With DD-r2SCAN, we obtain for V(Si) in zinc-blende Si0.5Ge0.5 (an ordered alloy, net spin 2 μB at charge -2 and 1 μB at charge -3) (remark: the spin is unsure) a mass-weighted atomic displacement between the relaxed -2 and -3 charge states of 2.34 amu^½ Å and a largest shift in atomic position between the relaxed -2 and -3 charge states of 0.12 Å. Calculations on the etch reaction LaF3(s) + H(Me2amd)(g) → LaF2(Me2amd)(g) + HF(g) (Me2amd = N,N'-dimethylacetamidinate) of bulk LaF3 (P-3c1) with rev-vdW-DF2//r2SCAN+rVV10 (remark: only r2SCAN+rVV10 has a lab check's verdict) yield an energy change of the overall reaction per etched atom of 4.34 eV. With r²SCAN, we obtain for a Zn atom (bonded to 4 O; 3.64 Å from the defect) at interstitial H (charge -1; as a hydroxyl; nearest metals In at 2.5 Å, Ga at 2.6 Å, Ga at 2.7 Å, In at 2.8 Å and Ga at 2.9 Å) in InGaZnO4 in the amorphous state (remark: such values missed their lab check; a learned potential made the glass; metals trap two of the electrons, and in HSE06 such forms are almost never as stable as charge +1) a ⁶⁷Zn NQCC (C_Q) of -22.2 MHz and an asymmetry η_Q of the quadrupole coupling tensor of 0.89. Calculations on the band of the scissor of SiH2 bonded to two Si (one mode per cell) at the reacting site before the step H* + H* → H2(g) (with both atoms from the first of two neighbouring top atoms that aren't dimerised (SiH-H and GeH-H); each site atom also has an outer H) on H-capped (001) face of silicon with 2×1 periodicity (2.4 nm² cell) with rev-vdW-DF2 (remark: not checked against measurements) yield an infrared band strength per cell for out-of-plane polarisation of 15 km/mol.